We ran r2SCAN meta-GGA on Sb on Ta's site in amorphous Ru50Ta50 (mean over sites) (remark: not checked against measurements; a learned potential made the glass; only 2 sites gave a value; sites were chosen for an easy hop of the host's atom) and found that its hopping barrier to a neighbouring vacant Ta site is 0.42 eV. We ran PBEsol on r2SCAN geometries on Re on Ta's site in amorphous Ru37Ta37N26 (mean over sites) (remark: not checked against measurements; a learned potential made the glass; only 2 sites gave a value; sites were chosen for an easy hop of the host's atom) and found that its hopping barrier to a neighbouring vacant Ta site is 1.47 eV. We ran PBEsol on r2SCAN geometries on amorphous Ir45Ta55 with one Ta atom replaced by Ge (mean value over the sites sampled) (remark: not checked against measurements; a learned potential made the glass; some hops end in hardly any well; only 2 sites gave a value; sites were chosen for an easy hop of the host's atom) and found that its hopping barrier to a neighbouring vacant Ta site is 0.25 eV. When amorphous Ta50N32O18 with one Ta atom replaced by K (mean value over the sites sampled) is calculated with r2SCAN meta-GGA (remark: not checked against measurements; a learned potential made the glass; only 1 site gave a value; sites were chosen for an easy hop of the host's atom), the hopping barrier to a neighbouring vacant Ta site is 0.18 eV.